Calculated properties

We ran r2SCAN on HfNF (space group No. 194) and found that its formation energy from the elements is -2.80 eV atom⁻¹.
When the potassium manganese chromium sulfide K₂Mn₂CrS₄ (space group No. 72) is calculated with r²SCAN+rVV10, the energy by which FM order is favored over the best competing order is -355 meV per magnetic atom.